First-principles data

CCSD(T) at the basis limit predicts that attack on H$_{3}$Si–OH by two HF molecules has an energy barrier of 0.151 eV and a ΔE$_{r}$ of -0.439 eV.

ωB97M-V (PySCF, def2-TZVPD, basis: def2-QZVPPD) gives C2F4 leaving (H3C)3Si-CF2CF3 an energy barrier of 2.449 eV and a ΔE$_{r}$ of 0.193 eV.

MP2 (PySCF) predicts that the CF$_{2}$-loss channel of (H$_{3}$C)$_{2}$(H$_{3}$SiO)Si–CF$_{3}$ has an energy barrier of 1.564 eV and a ΔE$_{r}$ of 0.745 eV.

OrbMol (a learned potential, on PBE0 structures) gives attack on H$_{2}$(H$_{3}$SiO)Si–OCF$_{3}$ by two HF molecules an energy barrier of 0.391 eV and a ΔE$_{r}$ of -0.368 eV.

CCSD(T) at the basis limit predicts that the CF$_{2}$-loss channel of (H$_{3}$C)(H$_{3}$SiO)$_{2}$Si–CF$_{3}$ has an energy barrier of 1.492 eV and a ΔE$_{r}$ of 0.527 eV.

B3LYP-D4 (PySCF) gives CO2 leaving F2(HO)Si-OCOF an energy barrier of 0.843 eV and a ΔE$_{r}$ of -1.017 eV.

OrbMol (a learned potential, on PBE0 structures) gives SiO leaving H3Si-OSiF an energy barrier of 1.808 eV and a ΔE$_{r}$ of 1.820 eV.

CCSD(T) at the basis limit predicts that the exchange channel of the reaction between F$_{3}$Si–OSiF$_{3}$ and CF$_{2}$ has an energy barrier of 1.573 eV and a ΔE$_{r}$ of -0.252 eV.